Crystal & Space group & Case & Method & Remark & Result \\
\hline
LaRhSi$_{3}$ & I4mm, no. 107 & substitutional Ga impurity at the Si site (5-fold site), 16.7% Ga doping & r2SCAN meta-GGA & - & density of electronic states g(E) within roughly 0.4 eV on either side of the Fermi level 0.307 states/eV per atom \\
Mo$_{2}$As$_{2}$P & Cm, no. 8 & - & DFT-LDA & doubtful: it includes the strain energy of another functional's geometry & ΔE$_{f}$ -0.40 eV/atom \\
In$_{3}$Se$_{4}$ & P$\bar{4}$3m, no. 215 & substitutional S impurity at the Se site, site fraction 1/16 & r²SCAN+SOC & - & density of electronic states g(E) within roughly 0.4 eV on either side of the Fermi level 0.340 states/eV per atom \\
SnGeSi4N8 & I-4 & neutral Si-on-N antisite (next to 2 Si), 28-atom cell & HSE06 hybrid DFT & - & average outward breathing displacement of the defect's nearest neighbours 0.239 Å; maximum host-atom displacement 0.453 Å \\